First-principles data

At the r2SCAN meta-GGA level, the (111) In4GeS4 surface in No. 205 shows an ionisation energy of 5.65 eV. According to r2SCAN+U with the gap of HSE06, with independent particles, gamma-Ti3O5 has a k_film(365 nm) of 0.22 and a film RI at 365 nm of 2.09. At the r2SCAN meta-GGA level, Al2InSc2 in No. 65 shows a V/N of 19.8 A^3/atom. According to r2SCAN meta-GGA, Ir3Ge2 in No. 63 has a net magnetic moment μ of 0.00 μB per atom. According to r2SCAN meta-GGA, Ca2Ge3O8 in C2/m (temperature: 300) has a r2SCAN BTE lattice thermal conductivity along c at 300 K of 9.92 W/mK. At the HSE06 hybrid DFT level, layered perovskite Nb2Sr2O7 in No. 36 shows a calculated Eg of 4.24 eV. As measured, it has a band gap of 3.9 eV (layered perovskite). According to r2SCAN+rVV10, InS in No. 225 has a shear modulus of 16 GPa and a Young's modulus of 44 GPa. According to r2SCAN+rVV10, La2PbS4 in No. 122 has a B0 of 73 GPa. At the r2SCAN meta-GGA level, NiFe5 in No. 65 shows a net magnetic moment μ of 2.44 μB per atom. According to HSE06 hybrid DFT, SmKO2 in No. 166 (remark: 4f levels left out) has a calculated min. direct gap of 5.42 eV and a calculated Eg (with SOC) of 5.23 eV. According to HSE06, on the structure from r2SCAN, of the electrons alone, at long wavelengths, brownmillerite Sr2In2O5 in Ima2 has a HSE06 refractive index of 1.903 and a Δn (HSE06) of 0.031. At the strained cells' stresses (r2SCAN+rVV10) level, PbSb2Te4 in No. 166 (temperature: 600, bands: hse06, carriers: holes, doping: 19) shows a longitudinal (P-wave) modulus fed into AMSET of 62 GPa. According to r2SCAN+rVV10, Pd3Cs2Se4 in No. 69 has a V/N of 28.2 A^3/atom. At the r2SCAN+rVV10 level, Bi2Ba in No. 11 shows a shear modulus of 19 GPa and a Young's modulus of 47 GPa. At the optB86b-vdW level, InBi3S6 in No. 11 shows a V/N of 25.5 A^3/atom. According to DD-r2SCANH with spin-orbit coupling, ZnGeAsP in No. 9 has a smallest vertical gap relative to the band gap Eg, both from DD-r2SCANH of 0.08 eV.